Simulation summary

We ran r2SCAN on a neutral Sn vacancy defect in paolovite (Pd2Sn) and found that its change in net spin moment caused by a single vacancy is 0.00 Bohr magnetons.